r2SCAN+rVV10 predicts that the cubic CoSi(110)/rutile IrO$_2$(100) interface, fit 2 has a work of separation of 3.73 J/m², a shortest interatomic distance across the interface of 1.68 angstrom and a work function difference (film minus the substrate) of -1.02 eV.
r2SCAN+rVV10 gives orthorhombic perovskite-type SrHfO$_3$(001) with an Ag(001) overlayer (remark: this method failed a lab check: a work of adhesion's change between two substrates) a work of separation of 0.940 J/m², a work of adhesion W$_{ad}$ (at most 2γ_metal) of 0.935 J/m² and an equilibrium wetting angle θ$_{eq}$ of 106 °.
r2SCAN+rVV10 predicts that the orthorhombic BaZnF$_4$(010)/spinel Mg$_2$GeO$_4$(110) interface has a work of separation of 1.18 J/m², a shortest interatomic distance across the interface of 1.98 angstrom and an interface dipole barrier of 0.182 eV.
r2SCAN+rVV10 predicts that Fm-3m NdSb(100) on Fm-3m KCl(100), fit 2 (remark: this method failed a lab check: work of separation) has a work of separation of 0.262 J/m².
r2SCAN+rVV10 gives the cubic Li$_2$S(111)/fluorite ThO$_2$(111) interface a work of separation of 1.39 J/m², a shortest interatomic distance across the interface of 1.84 angstrom and an interface dipole barrier of -0.793 eV.
r2SCAN+rVV10 predicts that the hexagonal BN(0001)/trigonal Pr$_2$O$_2$S(0001) interface has a work of separation of 0.522 J/m², a shortest interatomic distance across the interface of 1.52 angstrom and an interface dipole barrier of 0.872 eV.
r2SCAN+rVV10 gives the tetragonal ZrSiSe(001)/bcc W(100) interface a work of separation of 2.21 J/m², a shortest interatomic distance across the interface of 2.45 angstrom and a work function difference (film minus the substrate) of 0.516 eV.
r2SCAN+rVV10 gives the cubic LaRu$_2$(110)/rhombohedral MgTiO$_3$(01-12) interface (remark: this method failed a lab check: work of separation) a work of separation of 1.87 J/m².